crystal, space group, system, method, remark, lowest ω_opt(Γ) (< 0 if imaginary) [cm^-1]
HfMoN2, P-6m2, -, PET-OMat-S (machine-learned potential), -, 155.2
δ′-NNb, P63/mmc, -0.5% (0001) biaxial strain, PET-OMat-S (machine-learned potential), -, 188.8
BP, P-6m2, +2% (0001) biaxial strain, rev-vdW-DF2, -, 40.44
Hf2IPSi2, P4mm, -, SevenNet-0 (machine-learned potential), doubtful: it relaxed to a cell whose proportions differ from the given one's by over 8%, 56.00
GaInSb2, P3m1, -, GGA-PBEsol, -, 29.41
AuZn2, I4/mmm, -, PET-MAD-S 1.6 (machine-learned potential), -, 107.1
Al4PAs3, Pmm2, +2% biaxial strain in the (001) plane, GGA-PBEsol, -, 88.04
Nb2O5, Pmmn, +2% uniaxial strain along [001], r²SCAN+rVV10, -, 39.10
AsBInN, R3m, -, PET-OMat-S (machine-learned potential), -, 96.77
GeSi, Pmma, +0.5% (001) biaxial strain, PET-OMat-S (machine-learned potential), -, 103.5
γ-CMo, -, -, SevenNet-l3i5 (machine-learned potential), -, 455.9
Bi2CaMg2, P-3m1, -, GGA-PBEsol, -, 57.21
CdHgTe2, P3m1, -3% uniaxial strain along [11-20], GGA-PBEsol, -, 22.04
BiILaNa, P4/mmm, -, GGA-PBE, -, 30.45
TiW, Cmmm, "uniaxial ε_[010] = +3%, ε_⊥ = 0", PET-MAD-S 1.6 (machine-learned potential), -, 149.4
N2VW, Pmma, -, PET-OMat-S (machine-learned potential), -, -42.44